First-principles data

According to mBJ, O9 Si4 Sr1 [C2, no. 5] has a calculated band gap of 7.28 eV.
According to hybrid DFT (HSE06), Fe5 Ga1 [C2/m, no. 12] (ε_[010] = +2.4%, uniaxial) has a calculated band gap of 0.00 eV.